According to PW91, Hg3S2Se (P3m1) has a V/N of 28.3 Å^3/atom.

According to PBEsol, NaLaTi2O6 (sodium lanthanum titanate) (P4/mmm) (-1.6% uniaxial strain along [110]) has a V/N of 11.5 Å^3/atom.